DFT results

When Si on Ga's site in chalcopyrite AgGaSe2 (space group I-42d) (in the growth that favours it most) is calculated with r²SCAN+rVV10 with HSE06 band edges, the formation energy (E$_{F}$ = E$_{g}$/2) is 0.44 eV.